GGA-PBEsol gives the band of the symmetric N-C stretch of CH3 bonded to N (3 modes per cell) at the reacting site after the step La-O-H* + Hf(NMe2)4 → La-O-Hf(NMe2)3* + HNMe2 (earlier: LaCp3 binds at O-H and loses Cp as CpH, then H2O replaces the grafted group's Cp with OH, releasing CpH (twice)) on hydroxylated α-cristobalite SiO2(101) (single silanols, 4.9 OH/nm²) (1.6 nm² supercell) (remark: such values missed their lab check in r2SCAN+rVV10; another conformer than in r2SCAN+rVV10; other bonds also changed, which the equation doesn't show; the product may have lower forms) an intensity-weighted centroid of the harmonic frequencies of 955 cm-1.
rev-vdW-DF2 predicts that the band of the bend of OH bonded to Si (one mode per cell) at the reacting site after the step O-SiH2(NEt2)* + H2O → O-SiH2(OH)* + HNEt2 (earlier: SiH2(NEt2)2 binds at O-H and loses NEt2 as HNEt2) on a-InGaZnO4 surface at a coverage of 6.9 OH/nm² (1.2 nm² supercell) (remark: such values missed their lab check in r2SCAN+rVV10; one small patch, and a learned potential made the glass; the product may have lower forms) has a band position (harmonic approximation) of 1183 cm-1.
r²SCAN predicts that the H–Ta complex (H(i)–Ta(Hf)) in polar orthorhombic HfO2 (#29) (charge 0, C1 symmetry, local vibrational mode: the highest of 3, mainly a stretch of Ta-H) has a harmonic wavenumber ν̃ of 1839 cm-1 and a harmonic wavenumber with deuterium substituted for the hydrogen atom of the defect of 1308 cm-1.
r²SCAN+rVV10 gives a gain peak (mostly the umbrella of CH3 bonded to Si; the higher in wavenumber of 2 such) in the infrared difference spectrum (after less before, reacting groups only, field normal to the surface, 20 cm-1 line width) of the step SiMe3* → SiMe2* + Me* (earlier: SiMe3(NMe2) dissociates at its bond to NMe2) on pristine Ru(0001) (1.0 nm² supercell) (remark: such values missed their lab check in r2SCAN+rVV10; the product may have lower forms) a band position (harmonic approximation) of 1262 cm-1.
HSE predicts that the H–vacancy complex (H(i)–V(W)) in 2H-WSe2 (2H polytype, at the measured lattice, charge -2, Cs but nearly C2v symmetry, local vibrational mode: the 2nd highest of 3, an asymmetric W-H-W stretch) has a harmonic wavenumber ν̃ of 1168 cm-1.
HSE06 at r²SCAN's lattice predicts that the O–Be complex (O(P)–Be(In)) in zinc-blende InP (#216) (charge +2, Cs symmetry, local vibrational mode: the 2nd highest of 8 found about its light atoms) has a harmonic mode frequency ω (64-site supercell, Brillouin zone sampled at one point) of 808 cm-1.
GGA-PBEsol gives the band of the antisymmetric N-H stretch of NH2 bonded to Si (the higher in wavenumber of 2 such; one mode per cell) at the reacting site before the step N-H* + SiMe3(NMe2) → N-SiMe3* + HNMe2 on NH2/NH-terminated amorphous Si3N4 (4.3 NH2/nm², 4.3 NH/nm²) (1.2 nm² supercell) (remark: such values missed their lab check in r2SCAN+rVV10; one small patch, and a learned potential made the glass) a band position (harmonic approximation) of 3508 cm-1.
GGA-PBEsol predicts that the band of the antisymmetric Ga-N stretch of N bonded to three Ga and Hf (the 2nd highest in wavenumber of 3 such; 2 modes per cell) at the reacting site after the step Hf(NMe2)4 → Hf(NMe2)3* + NMe2* on clean GaN(10-10) (1.0 nm² supercell) (remark: the product may have lower forms) has an intensity-weighted centroid of the harmonic frequencies of 590 cm-1.
PBEsol at r²SCAN's lattice predicts that N on P's site next to a vacancy of Ga in zinc-blende GaP (F-43m) (charge -3, C3v symmetry, local vibrational mode: the highest of 2, 2-fold degenerate) has a harmonic mode frequency ω (64-site supercell, Brillouin zone sampled at one point) of 627 cm-1.
GGA-PBEsol gives the band of the Mo-O stretch of O bonded to Mo (one mode per cell) at the reacting site after the step O-H* + MoO2Cl2 → O-MoO2Cl* + HCl on hydroxylated hexagonal La2O3(0001), with 10.0 OH per nm² (1.2 nm² cell) (remark: such values missed their lab check in r2SCAN+rVV10; one of several forms of this termination; the product may have lower forms) a band position (harmonic approximation) of 967 cm-1.
r²SCAN+rVV10 predicts that a loss peak (mostly the S-H stretch of hydrogen-bonded SH2 bonded to Zn) in the infrared difference spectrum (after less before, reacting groups only, field normal to the surface, 20 cm-1 line width) of the step S-H* + SiMe3(NMe2) → S-SiMe3* + HNMe2 on ZB ZnS(110) at a coverage of 1 H2S per top-layer Zn (2/3 as H2S*, 1/3 as SH* + H*) (1.2 nm² supercell) (remark: the product may have lower forms) has a band position (harmonic approximation) of 2242 cm-1.
r²SCAN+rVV10 predicts that the band of the bend of CH bonded to two C and Hf (mixed with the skeletal bend at CH bonded to two C and Hf; the 6th highest in wavenumber of 6 such; 4 modes per cell) at the reacting site after the step HfCp(NMe2)3 → Hf(C5H5)(NMe2)2* + NMe2* on clean Si(100)-p(2×2) with buckled dimers (1.2 nm² supercell) (remark: the product may have lower forms) has an intensity-weighted centroid of the harmonic frequencies of 840 cm-1 and a harmonic wavenumber with deuterium substituted for hydrogen of 647 cm-1.